Within r²SCAN, Mn3Al3Ge (space group P4/nmm, tetragonal) is found to have a bulk modulus of 92 GPa.
Within r²SCAN, HfCu2(11-20) (space group P6/mmm, hexagonal) is found to have a surface energy γ of 2.19 J/m^2.
Within scattering in proportion to the density of states in r²SCAN with spin-orbit coupling, NbPtAl (space group F-43m, cubic) (temperature: 300, doping: 20) is found to have a Seebeck coefficient α with DOS-proportional scattering at an n-type carrier density of 10²⁰ cm⁻³ and 300 K of -10 uV/K and a thermoelectric power for 10²⁰ holes/cm³ at 300 K in the DOS scattering model of -14 uV/K.
Within the study of a defect (r²SCAN, against HSE06's band edges), phosphorus substituting for sulfur (PS) in Tl3Ga9O2S13 (space group P-6, hexagonal) is found to have a formation energy of the defect with the Fermi level at mid-gap, under growth conditions that favour it of 1.35 eV.
La3Ni (space group Cmcm, orthorhombic) was studied in r²SCAN, where its V/N equals 30.3 Å³/atom.
Cu3VO4 (space group C2/c) was studied in r²SCAN (remark: no self-trapped carrier was found), where its electron self-trapping energy equals 0.00 eV.
Within r²SCAN, In2GaN3 (space group Cm) is found to have a net spin moment of 0.00 μB per atom.
Within r²SCAN+rVV10, SiOS3 (space group I-4) is found to have a shear modulus G of 13 GPa and an elastic modulus of 31 GPa.
Within r²SCAN, TiO2 (space group P21/m, monoclinic) is found to have a net spin moment of 0.00 μB per atom.
Sm3Au3Sb4 (space group I-43d, cubic) was studied in r²SCAN+rVV10, where its E_form equals -1.00 eV atom⁻¹.
HgAs2O6 (space group P-31m) was studied in r²SCAN, where its net spin moment equals 0.00 μB per atom.
Within r²SCAN+U, K9Ni5Sn5O19 (space group P1, triclinic) is found to have a bulk modulus of 101 GPa.
BaSrCaH2S2(001) (space group I4mm, tetragonal) was studied in r²SCAN (remark: may be polar), where its surface energy γ equals 0.53 J/m^2.
ordered In0.5Ga0.5N(010) (space group Pna21, orthorhombic) was studied in r²SCAN, where its surface energy γ equals 1.68 J/m^2.
Within HSE06, BiF5 (space group I4/m, tetragonal) is found to have a calculated band gap of 4.08 eV.
Within r²SCAN, RbZr2O2N(0001) (space group P63/mmc, hexagonal) is found to have an electron work function of 2.59 eV.
Ba7SrBi4Rh3IrO20 (space group P1, triclinic) was studied in r²SCAN+rVV10, where its E_form equals -2.00 eV atom⁻¹.
NaLaCo2O5 (space group P212121, orthorhombic) was studied in r²SCAN+U, where its calculated band gap equals 1.46 eV.
Within r²SCAN, UO3(210) (space group Pm-3m, cubic) is found to have a surface energy γ of 0.71 J/m^2.
Sr3SnO5 (space group Imma, orthorhombic) was studied in r²SCAN, where its E_form equals -2.68 eV atom⁻¹.
Within HSE06, ScBS3 (space group R-3, rhombohedral) is found to have a calculated lowest direct bandgap of 2.42 eV.
Within r²SCAN, Ni2Pt3 (space group P-1) is found to have a bulk modulus of 229 GPa.
Al8B4C3 (space group R-3c, rhombohedral) was studied in r²SCAN, where its E_form equals -0.09 eV atom⁻¹.
ErCl2(01-18) (space group R3m, rhombohedral) was studied in r²SCAN+D4 (remark: may be polar), where its surface energy γ equals 0.35 J/m^2.